Simulation summary

1. monoclinic hafnium(IV) oxide in P2$_1$/c, titanium–calcium defect pair (Ti$_{\mathrm{Hf}}$–Ca$_{\mathrm{Hf}}$): hybrid DFT (HSE06) (remark: the host may rearrange around Ca_Hf–Ti_Hf(0)) metastable transition level above valence band (0/-1) 1.50 eV, metastable transition level below conduction band (0/-1) 4.19 eV